Computed values

According to transition-state theory on optB88-vdW//r2SCAN+rVV10 (no better than guessing on published processes), the initial uptake of MoCl5 after the inhibitor aniline (100 Pa; a full layer wherever it stays) on bare Mo(110) versus amorphous Si3N4 with 4.3 F and 4.3 NH per nm² (precursor at 10 Pa) (remark: r2SCAN+rVV10 missed its lab check on sticking probabilities; first steps on ideal surfaces, not a film's selectivity; one patch of a glass that a learned potential made; the limits are for a further step that takes 1 s or no time; the slab has a lower form; this approach missed its lab check on selectivity) has a lower limit of log10 of the uptake rate on Mo(110) over that on fluorinated Si3N4 (250 °C) of 0.2, a lower limit of log10 of the uptake rate on Mo(110) over that on fluorinated Si3N4 (400 °C) of -0.6, a lower limit of log10 of the uptake rate on Mo(110) over that on fluorinated Si3N4 (550 °C) of -0.6, a upper limit of log10 of the uptake rate on Mo(110) over that on fluorinated Si3N4 (250 °C) of 3.1, a upper limit of log10 of the uptake rate on Mo(110) over that on fluorinated Si3N4 (400 °C) of 3.4 and a upper limit of log10 of the uptake rate on Mo(110) over that on fluorinated Si3N4 (550 °C) of 1.5.